Computed values

According to MS2, CuInSb in #156 (same cell size and shape as AuInSb) has a mean density of states in a window of roughly ±0.2 eV centred on E<sub>F</sub> of 0.460 states/eV per atom and a mean Fermi speed of 9.538 10⁵ m/s.